Simulation summary

## corundum-type indium oxide (R3̄c)
PBEsol+D3(BJ) results
computed E_g (direct): 1.147 eV
lab value: In2O3 (Ia-3): band gap 2.61 eV

## B1 silver chloride(001) surface, 21.8 Å film
PBE0@PBE results
computed E_g (direct): 4.575 eV
lab value: bulk AgCl (Fm-3m): smallest direct gap 5.15 eV